Ag<sub>2</sub>N<sub>2</sub>C<sub>2</sub>SO (Pm, no. 6); DFT-LDA (remark: doubtful: it includes the strain energy of another functional's geometry); mixing enthalpy with respect to P21/m AgNCO and P21/m AgNCS: 26.93 meV atom⁻¹